Computed values

Compound & Space group & System & Functional & Remark & Result & measured \\
\hline
In2GaAlSbAs3 & Pmm2 & +2% uniaxial strain along [010] & PW91 & - & strain energy per atom 2.189 meV/atom; uniaxial normal stress (compression negative) 1.353 GPa & - \\
beta-NaS & - & biaxial ε$_∥$ = +3%, (0001) plane & HSE06@PBE & - & calculated electronic band gap 2.42 eV & - \\
Pb$_2$SnTiO$_6$ & P4mm & - & DFT-PBE & doubtful: the cell is unstable against strain in DFT & compression modulus 93 GPa & - \\
Pb3ZrTi2O9 & Cm & - & PBE0 & - & calculated smallest direct gap 4.519 eV & - \\
Ba$_2$NbSnO$_6$ & P4/mmm & - & MACE-MPA-0 (machine-learned potential) & - & lowest zone-center optical phonon frequency (negative if imaginary) 48.88 1/cm & - \\
Fe$_2$CoNi & Pmmm & (100) biaxial strain, ε$_∥$ = +3%, ε$_⊥$ = 0 & DFT-PBE & - & density of electronic states g(E) within roughly 0.2 eV on either side of the Fermi level 0.996 states/eV per atom; average electron speed at the Fermi level 2.946 10⁵ m/s; DOS spin polarization near E$_F$ -63.64 %; maximum spin magnetic moment on a single atom 2.647 μ_B & - \\
cubic perovskite BaZrO$_3$ & - & - & DFT-PBEsol & - & theoretical density 6.290 g cm⁻³; mean nearest-neighbor separation 2.263 Å; unit-cell edge length a 4.180 Å; average of the 6 shortest interatomic distances from the Zr site 2.090 Å & density = 6.26 g/cm³ (cubic, theoretical (X-ray) density), a = 4.193 Å (cubic perovskite) \\
Cd6S2Se3Te & P3m1 & - & PET-MAD-S 1.6 (machine-learned potential) & without LO-TO splitting & highest phonon wavenumber at q = 0 (without LO–TO splitting) 283 1/cm & - \\
Li$_3$As$_2$SbO$_6$ & C2/m & - & MACE-MPA-0 (machine-learned potential) & - & volume 12.2 A^3/atom & - \\
Na3FeO4 & Pmn21 & - & LDA+U & - & calculated electronic band gap 0.35 eV & - \\
ordered InSe$_{0.75}$S$_{0.25}$ & P3m1 & - & PBE+D3(BJ) & - & CBM effective mass 0.08 m_0 & - \\
ordered PbW$_{0.5}$Mo$_{0.5}$O$_4$ & I$\bar{4}$ & (100) biaxial strain, ε$_∥$ = +3%, ε$_⊥$ = 0 & optB88-vdW & doubtful & CBM effective mass 1.14 m_0 & - \\
GaAlN2 & P3m1 & -0.8% biaxial strain in the (10-10) plane & DFT-PBE & - & strain energy per atom 1.726 meV/atom; mean in-plane normal stress in the tension-positive convention -3.102 GPa & - \\
NbO$_2$ & R3m & at 8 GPa & PBE+D3(BJ) & - & density of electronic states g(E) within roughly 0.2 eV on either side of the Fermi level 0.768 states/eV per atom; average electron speed at the Fermi level 2.272 10⁵ m/s & - \\
ordered CdS$_{0.25}$Se$_{0.75}$ & Cm & - & DFT-PBEsol & - & volume 27.1 A^3/atom & - \\
LiCu3 & I4/mmm & - & PET-OMAD-S (machine-learned potential) & - & volume 11.4 A^3/atom & - \\
Na2Ba6BiSbO12 & R-3 & - & DFT-PBE & - & theoretical density 5.993 g cm⁻³; mean nearest-neighbor separation 2.290 Å; unit-cell edge length a 10.46 Å; length of lattice vector c 12.22 Å; average of the 8 shortest interatomic distances from the Ba site 2.852 Å & - \\
EuGe$_4$Si$_2$ & Cmcm & - & PBE+U & - & maximum spin magnetic moment on a single atom 6.750 μ_B & - \\
TaNb$_2$N$_3$ & P3m1 & - & DFT-PBE & - & density of electronic states g(E) within roughly 0.4 eV on either side of the Fermi level 0.319 states/eV per atom & - \\
TiSnSi$_2$O$_8$ & P3 & P3 configuration, 88% heteroatomic pairs & rigid-ion Morse (force field) & - & volume 20.9 A^3/atom & - \\
Sc4Ru2InAl & Pmmm & - & PET-OMat-S (machine-learned potential) & - & compression modulus 97 GPa & - \\
PbSn$_3$O$_4$ & - & ultrathin sheet, uniaxially strained by +2.4% along a shortest lattice vector & DFT-PBEsol & - & calculated smallest direct gap 2.682 eV & - \\
BaHfSn$_2$O$_7$ & Imma & - & PET-OMat-S (machine-learned potential) & without LO-TO splitting & highest phonon wavenumber at q = 0 (without LO–TO splitting) 830 1/cm & - \\
RbScCuN$_2$ & P$\bar{4}$m2 & - & SevenNet-0 (machine-learned potential) & - & lowest zone-center optical phonon frequency (negative if imaginary) -50.04 1/cm & - \\